When Ca₂NiO₆Pd (R3̄) (R3̄ ordering, 100% unlike pairs) is calculated with PBEsol+U, the hole mass (harmonic mean over directions) is 4.544 m_e.
We ran PBEsol on F₆GeLiRb (P312) (remark: doubtful) and found that its hole mass (harmonic mean over directions) is 7.825 m_e.